First-principles data

Ga2Cu2Er (No. 139) by r2SCAN (remark: 4f moments left out) => magnetic moment per atom 0.0 μ_B/atom
IrRhMgSi2 (No. 129) by r2SCAN => magnetic moment per atom 0.0 μ_B/atom